Computed values

formula; functional; ideal work of separation [J/m2]; shortest nearest-neighbor distance across the interface [Å]; interface dipole Δ [eV]
body-centered cubic Ag3PO4(110)/cubic HfO2(110) junction; r²SCAN+rVV10; 1.74; 2.11; 0.0648